- MgHgAs2O7 (C2): GGA-PBEsol ΔHf -1.39 eV atom⁻¹